First-principles data

formula; case; method; remark; initial-state chemical shift of the O 1s binding energy from its mean in the defect-free film [eV]
amorphous InGaZnO4 (cooled at 3 K/ps); O atom (neighbours Ga at 1.87 Å (which has 5 O), Ga at 1.89 Å (4 O), Zn at 2.00 Å (4 O), In at 2.24 Å (6 O)), defect-free, quenched sample 8; r2SCAN meta-GGA; "not checked against measurements; a learned potential made the glass"; 0.64